DFT results

Formula	System	Theory	Remark	Largest displacement of O from its ideal site [Å]
perovskite BaZrO₃:Hf (2 Hf_Zr per 8 f.u.)	one quasi-random cell, stress-free, space group Cmcm	r2SCAN+rVV10	not checked against measurements; its symmetry isn't settled	0.04